Computed values

Nb2RhIrSn2 in Pm / DFT-r2SCAN / 4d orbital population per Nb atom (occupied states) 4.1 / DOS-weighted average of E − E_VBM over occupied Nb 4d states -1.99 eV / 4d orbital population per Rh atom (occupied states) 8.3 / DOS-weighted average of E − E_VBM over occupied Rh 4d states -2.82 eV / 5d orbital population per Ir atom (occupied states) 8.0 / DOS-weighted average of E − E_VBM over occupied Ir 5d states -3.02 eV
BaGa2Si2O8 in C2/c / DFT-r2SCAN / 3p orbital population per Si atom (occupied states) 0.9 / DOS-weighted average of E − E_VBM over occupied Si 3p states -3.50 eV / 2p orbital population per O atom (occupied states) 5.1 / DOS-weighted average of E − E_VBM over occupied O 2p states -2.06 eV
Cs2AgI3 in Pnma / r²SCAN+rVV10 / 5p orbital population per Cs atom (occupied states) 6.0 / DOS-weighted average of E − E_VBM over occupied Cs 5p states -7.43 eV / 4d orbital population per Ag atom (occupied states) 10 / DOS-weighted average of E − E_VBM over occupied Ag 4d states -2.52 eV / 5p orbital population per I atom (occupied states) 5.6 / DOS-weighted average of E − E_VBM over occupied I 5p states -1.24 eV
Sc5RhCu4 in P4/mmm / DFT-r2SCAN / 3d orbital population per Sc atom (occupied states) 1.9 / scandium 3d band centre (filled states only, Fermi level at zero) -2.06 eV / 4d orbital population per Rh atom (occupied states) 8.4 / rhodium 4d band centre (filled states only, Fermi level at zero) -2.92 eV / 3d orbital population per Cu atom (occupied states) 9.7 / copper 3d band centre (filled states only, Fermi level at zero) -3.37 eV
LaMg2Pt in Cmcm / DFT-r2SCAN / 5d orbital population per La atom (occupied states) 2.6 / lanthanum 5d band centre (filled states only, Fermi level at zero) -2.08 eV / 4f orbital population per La atom (occupied states) 0.2 / lanthanum 4f band centre (filled states only, Fermi level at zero) -1.74 eV / 5d orbital population per Pt atom (occupied states) 9.2 / platinum 5d band centre (filled states only, Fermi level at zero) -3.48 eV
Ca(H2PO2)2 in C2/c / r²SCAN+rVV10 / 1s orbital population per H atom (occupied states) 1.1 / DOS-weighted average of E − E_VBM over occupied H 1s states -3.84 eV / 3p orbital population per P atom (occupied states) 1.9 / DOS-weighted average of E − E_VBM over occupied P 3p states -4.76 eV / 2p orbital population per O atom (occupied states) 5.1 / DOS-weighted average of E − E_VBM over occupied O 2p states -2.20 eV
Pd8Sn2Se in C2/m / DFT-r2SCAN / 4d orbital population per Pd atom (occupied states) 9.3 / palladium 4d band centre (filled states only, Fermi level at zero) -2.95 eV / 5s orbital population per Sn atom (occupied states) 1.3 / tin 5s band centre (filled states only, Fermi level at zero) -8.27 eV / 5p orbital population per Sn atom (occupied states) 2.6 / tin 5p band centre (filled states only, Fermi level at zero) -4.05 eV
Ca2Ag7Al12 in P-6 / DFT-r2SCAN / 4d orbital population per Ag atom (occupied states) 9.7 / silver 4d band centre (filled states only, Fermi level at zero) -6.18 eV / 3p orbital population per Al atom (occupied states) 2.4 / aluminum 3p band centre (filled states only, Fermi level at zero) -3.61 eV
KNaFe2Cl6 in C2/c / r²SCAN+U+rVV10 / 3p orbital population per K atom (occupied states) 6.0 / DOS-weighted average of E − E_VBM over occupied K 3p states -12.21 eV / 3d orbital population per Fe atom (occupied states) 6.2 / DOS-weighted average of E − E_VBM over occupied Fe 3d states -3.51 eV / 3p orbital population per Cl atom (occupied states) 5.7 / DOS-weighted average of E − E_VBM over occupied Cl 3p states -2.45 eV
Ta2NbRu in Fm-3m / DFT-r2SCAN / 5d orbital population per Ta atom (occupied states) 3.8 / tantalum 5d band centre (filled states only, Fermi level at zero) -2.33 eV / 4d orbital population per Nb atom (occupied states) 4.5 / niobium 4d band centre (filled states only, Fermi level at zero) -1.90 eV / 4d orbital population per Ru atom (occupied states) 7.2 / ruthenium 4d band centre (filled states only, Fermi level at zero) -2.95 eV
NbMn4Al in F-43m / DFT-r2SCAN / 4d orbital population per Nb atom (occupied states) 4.4 / niobium 4d band centre (filled states only, Fermi level at zero) -2.40 eV / 3d orbital population per Mn atom (occupied states) 5.9 / manganese 3d band centre (filled states only, Fermi level at zero) -2.37 eV / 3p orbital population per Al atom (occupied states) 2.6 / aluminum 3p band centre (filled states only, Fermi level at zero) -3.50 eV
Mn2NbO3(PO4) in Cm / r²SCAN+U / 2p orbital population per O atom (occupied states) 5.0 / DOS-weighted average of E − E_VBM over occupied O 2p states -3.94 eV